According to HSE06 with spin–orbit coupling, Ge₁₋ₓSnₓ (x = 0.0625)/Si₀.₁₂₅Ge₀.₇₈₁₂₅Sn₀.₀₉₃₇₅, pseudomorphic on Ge(001) has a CBO (Si₀.₁₂₅Ge₀.₇₈₁₂₅Sn₀.₀₉₃₇₅ − Ge₀.₉₃₇₅Sn₀.₀₆₂₅) of 0.055 eV, a VBO (Ge₀.₉₃₇₅Sn₀.₀₆₂₅ − Si₀.₁₂₅Ge₀.₇₈₁₂₅Sn₀.₀₉₃₇₅) of 0.045 eV, a theoretical E_g(Ge₀.₉₃₇₅Sn₀.₀₆₂₅) of 0.546 eV and a theoretical E_g(Si₀.₁₂₅Ge₀.₇₈₁₂₅Sn₀.₀₉₃₇₅) of 0.646 eV.